r2SCAN gives Na2O2 (P-62m) a highest linear electro-optical (Pockels) coefficient of 0.55 pm/V, a largest EO figure of merit n³r of 1.79 pm/V and a largest electro-optic n³r normalised to the permittivity along the field of 0.38 pm/V.
r2SCAN gives ZnS (P3m1) a highest linear electro-optical (Pockels) coefficient of 2.06 pm/V, a largest EO figure of merit n³r of 26.2 pm/V and a largest electro-optic n³r normalised to the permittivity along the field of 3.05 pm/V.